* gas-phase dissociative electron attachment e⁻ + InMe(OAc) → InMe + OAc⁻: B2GP-PLYP-D3(BJ)//ωB97X-D3(BJ) (remark: not checked against measurements) thermodynamic threshold (T = 0 K) -0.32 eV
* dissociative electron capture by gaseous InH2(NiPr2) to give InH(NiPr2)⁻ and atomic hydrogen: B2GP-PLYP-D3(BJ)//ωB97X-D3(BJ) (remark: not checked against measurements) thermodynamic threshold (T = 0 K) 1.29 eV
* gas-phase dissociative ionization e⁻ + RuCpEt(CO) → RuCpEt + CO⁺ + 2 e⁻: B2GP-PLYP-D3(BJ)//ωB97X-D3(BJ) (remark: not checked against measurements) thermodynamic threshold (T = 0 K) 16.50 eV
* dissociative electron capture by gaseous CrO2Cl(NH2) to give CrO2(NH2)⁻ and atomic chlorine: ωB97M-V//ωB97X-D3(BJ) (remark: not checked against measurements; unsure, as CCSD(T) disagrees; the double hybrid and the other functionals disagree) thermodynamic threshold (T = 0 K) 0.52 eV
* electron-induced ion-pair dissociation of gaseous NbCl5(PH3) into PH3⁺ and NbCl5⁻: r2SCAN-D4//ωB97X-D3(BJ) (remark: not checked against measurements) thermodynamic threshold (T = 0 K) 7.24 eV
* gas-phase electron-impact dissociative ionization e + SiF3(O2CH) → SiF3⁺ + O2CH + 2e: r2SCAN-D4//ωB97X-D3(BJ) (remark: not checked against measurements) thermodynamic threshold (T = 0 K) 14.23 eV
* gas-phase EI fragmentation pathway SiHCl3 + e⁻ → SiCl3 + H⁺ + 2e⁻: CCSD(T)//ωB97X-D3(BJ) (remark: not checked against measurements) thermodynamic threshold (T = 0 K) 17.54 eV
* reaction CFClI2(g) + e⁻ → CFI2⁺(g) + Cl⁻(g) + e⁻: B2GP-PLYP-D3(BJ)//ωB97X-D3(BJ) (remark: not checked against measurements) thermodynamic threshold (T = 0 K) 7.14 eV